Simulation summary

SnCdSe₂ [Pmmn], at the lattice parameters of SnZnSe₂
functional: optPBE-vdW
reflectance at 589 nm: 50.20 %
refractive index at 589 nm: 4.365
refractive index at 193 nm: 1.262
extinction coefficient at 193 nm: 1.838

CaVO2H [P4/mmm]
functional: SevenNet-l3i5 (machine-learned potential)
remark: not the ground state; doubtful: it relaxed to a cell whose proportions differ from the given one's by over 8%
bulk modulus: 157 GPa

Sc3GaO [Pm-3m]
functional: r2SCAN meta-GGA
density of states within about 0.2 eV of the Fermi level: 0.590 states/eV per atom

Pb₃SnTe₄ [C2/m]
functional: WC
remark: doubtful
mean electron mass: 0.12 m_e

HgZn5S3Se3 [P3m1]
functional: GGA-PBEsol
bulk modulus: 68 GPa

Ra₂SO [Imm2]
functional: GGA-PBEsol
bulk modulus: 43 GPa

SnSb2S2Te2 [R3m]
functional: vdW-DF-cx
remark: doubtful: it includes the strain energy of another functional's geometry
energy of formation: -0.28 eV/atom

PtCu₃ [R3̄m]
functional: PET-OMat-S (machine-learned potential)
lowest optical phonon at the zone centre (negative if imaginary): 64.87 cm⁻¹

ordered Rb₀.₇₅K₀.₂₅I [Cmmm], -2% equibiaxial strain in (001)
functional: WC
volume: 46.3 Å³/atom

ordered ZrHf₁.₅Ti₀.₅O [Imm2]
functional: GGA-PBEsol
volume: 16.3 Å³/atom

CePdSb [P6₃/mmc]
functional: GGA-PBEsol
density of states within about 0.2 eV of the Fermi level: 2.888 states/eV per atom
spin polarisation near the Fermi level: 91.16 %
shear modulus (Hill average): 32.76 GPa
Young's modulus (Hill average): 87.11 GPa
elastic constant C11: 163.9 GPa
elastic constant C12: 104.8 GPa

BaPb2V6O18 [C2], +4.5% shear strain between [001] and [010]
functional: GGA-PBEsol
remark: without LO-TO splitting
top optical phonon: 966 cm-1